CaNiGa₂ in #63, r2SCAN structure, axes a < c < b
functional: HSE06 + Boltzmann transport with a constant mean free path
remark: not checked against measurements
transverse orbital magnetoresistance Δρ/ρ (averaged over three axes, with field times mean free path at 100 T nm): 2.0 %
transverse orbital magnetoresistance Δρ/ρ (averaged over three axes, with field times mean free path at 1000 T nm): 44 %
longitudinal orbital magnetoresistance Δρ/ρ (averaged over three axes, with field times mean free path at 100 T nm): 0.55 %
longitudinal orbital magnetoresistance Δρ/ρ (averaged over three axes, with field times mean free path at 1000 T nm): 13 %

TiRuSi in Pnma, r2SCAN structure, axes b < a < c
functional: PBEsol + Boltzmann transport with a constant mean free path
remark: not checked against measurements
transverse orbital magnetoresistance Δρ/ρ (averaged over three axes, with field times mean free path at 100 T nm): 2.2 %
transverse orbital magnetoresistance Δρ/ρ (averaged over three axes, with field times mean free path at 1000 T nm): 61 %
longitudinal orbital magnetoresistance Δρ/ρ (averaged over three axes, with field times mean free path at 100 T nm): 0.66 %
longitudinal orbital magnetoresistance Δρ/ρ (averaged over three axes, with field times mean free path at 1000 T nm): 9.5 %

Li in #225, r2SCAN structure
functional: PBEsol + Boltzmann transport with a constant mean free path
remark: not checked against measurements
transverse orbital magnetoresistance Δρ/ρ (averaged over three axes, with field times mean free path at 100 T nm): 0.031 %
transverse orbital magnetoresistance Δρ/ρ (averaged over three axes, with field times mean free path at 1000 T nm): 1.0 %
longitudinal orbital magnetoresistance Δρ/ρ (averaged over three axes, with field times mean free path at 100 T nm): 0.047 %
longitudinal orbital magnetoresistance Δρ/ρ (averaged over three axes, with field times mean free path at 1000 T nm): 1.4 %

D019 WIr₃ in #194, r2SCAN structure
functional: PBEsol + Boltzmann transport with a constant mean free path
remark: not checked against measurements
transverse orbital magnetoresistance Δρ/ρ (averaged over three axes, with field times mean free path at 100 T nm): 0.88 %
transverse orbital magnetoresistance Δρ/ρ (averaged over three axes, with field times mean free path at 1000 T nm): 28 %
longitudinal orbital magnetoresistance Δρ/ρ (averaged over three axes, with field times mean free path at 100 T nm): 0.23 %
longitudinal orbital magnetoresistance Δρ/ρ (averaged over three axes, with field times mean free path at 1000 T nm): 5.4 %

fluorite-type ScH₂ in #225, r2SCAN structure
functional: PBEsol + Boltzmann transport with a constant mean free path
remark: not checked against measurements
transverse orbital magnetoresistance Δρ/ρ (averaged over three axes, with field times mean free path at 100 T nm): 0.069 %
transverse orbital magnetoresistance Δρ/ρ (averaged over three axes, with field times mean free path at 1000 T nm): 4.6 %
longitudinal orbital magnetoresistance Δρ/ρ (averaged over three axes, with field times mean free path at 100 T nm): 0.057 %
longitudinal orbital magnetoresistance Δρ/ρ (averaged over three axes, with field times mean free path at 1000 T nm): 4.8 %

KRh2As2 in I4/mmm, r2SCAN structure
functional: r2SCAN with spin–orbit coupling + Boltzmann transport with a constant mean free path
remark: not checked against measurements
transverse orbital magnetoresistance Δρ/ρ (averaged over three axes, with field times mean free path at 100 T nm): 0.95 %
transverse orbital magnetoresistance Δρ/ρ (averaged over three axes, with field times mean free path at 1000 T nm): 41 %
longitudinal orbital magnetoresistance Δρ/ρ (averaged over three axes, with field times mean free path at 100 T nm): 0.21 %
longitudinal orbital magnetoresistance Δρ/ρ (averaged over three axes, with field times mean free path at 1000 T nm): 9.0 %

Li2PdSb in F-43m, r2SCAN structure
functional: PBEsol + Boltzmann transport with a constant mean free path
remark: not checked against measurements
transverse orbital magnetoresistance Δρ/ρ (averaged over three axes, with field times mean free path at 100 T nm): 0.54 %
transverse orbital magnetoresistance Δρ/ρ (averaged over three axes, with field times mean free path at 1000 T nm): 19 %
longitudinal orbital magnetoresistance Δρ/ρ (averaged over three axes, with field times mean free path at 100 T nm): 0.50 %
longitudinal orbital magnetoresistance Δρ/ρ (averaged over three axes, with field times mean free path at 1000 T nm): 16 %

Rh₆Sn₄B in #194, r2SCAN structure
functional: HSE06 + Boltzmann transport with a constant mean free path
remark: not checked against measurements
transverse orbital magnetoresistance Δρ/ρ (averaged over three axes, with field times mean free path at 100 T nm): 1.1 %
transverse orbital magnetoresistance Δρ/ρ (averaged over three axes, with field times mean free path at 1000 T nm): 43 %
longitudinal orbital magnetoresistance Δρ/ρ (averaged over three axes, with field times mean free path at 100 T nm): 0.43 %
longitudinal orbital magnetoresistance Δρ/ρ (averaged over three axes, with field times mean free path at 1000 T nm): 14 %

LaPtAl in #62, r2SCAN structure, axes b < a < c
functional: HSE06 + Boltzmann transport with a constant mean free path
remark: not checked against measurements
transverse orbital magnetoresistance Δρ/ρ (averaged over three axes, with field times mean free path at 100 T nm): 3.6 %
transverse orbital magnetoresistance Δρ/ρ (averaged over three axes, with field times mean free path at 1000 T nm): 87 %
longitudinal orbital magnetoresistance Δρ/ρ (averaged over three axes, with field times mean free path at 100 T nm): 1.8 %
longitudinal orbital magnetoresistance Δρ/ρ (averaged over three axes, with field times mean free path at 1000 T nm): 32 %

LuPtAs in #194, r2SCAN structure
functional: r2SCAN + Boltzmann transport with a constant mean free path
remark: not checked against measurements
transverse orbital magnetoresistance Δρ/ρ (averaged over three axes, with field times mean free path at 100 T nm): 0.55 %
transverse orbital magnetoresistance Δρ/ρ (averaged over three axes, with field times mean free path at 1000 T nm): 20 %
longitudinal orbital magnetoresistance Δρ/ρ (averaged over three axes, with field times mean free path at 100 T nm): 0.18 %
longitudinal orbital magnetoresistance Δρ/ρ (averaged over three axes, with field times mean free path at 1000 T nm): 4.9 %

η2-CuAl in #12, r2SCAN structure, axes b < c < a
functional: r2SCAN + Boltzmann transport with a constant mean free path
remark: not checked against measurements
transverse orbital magnetoresistance Δρ/ρ (averaged over three axes, with field times mean free path at 100 T nm): 1.7 %
transverse orbital magnetoresistance Δρ/ρ (averaged over three axes, with field times mean free path at 1000 T nm): 33 %
longitudinal orbital magnetoresistance Δρ/ρ (averaged over three axes, with field times mean free path at 100 T nm): 0.88 %
longitudinal orbital magnetoresistance Δρ/ρ (averaged over three axes, with field times mean free path at 1000 T nm): 17 %

ZrNi₄Zn in #216, r2SCAN structure
functional: HSE06 + Boltzmann transport with a constant mean free path
remark: not checked against measurements
transverse orbital magnetoresistance Δρ/ρ (averaged over three axes, with field times mean free path at 100 T nm): 2.4 %
transverse orbital magnetoresistance Δρ/ρ (averaged over three axes, with field times mean free path at 1000 T nm): 75 %
longitudinal orbital magnetoresistance Δρ/ρ (averaged over three axes, with field times mean free path at 100 T nm): 1.2 %
longitudinal orbital magnetoresistance Δρ/ρ (averaged over three axes, with field times mean free path at 1000 T nm): 24 %